O vacancy near the interface of monoclinic ZrO2 with its (001) face on amorphous SiO2, layer: amorphous SiO2, distance from interface 2: 4.6 Å, bonded atoms: 2 Si
functional: HISS
remark: one site in one model; not converged with the cell's size; the same calculation in HSE06 missed its lab check
ε(+2/0) − E_VBM (monoclinic ZrO2): 2.89 eV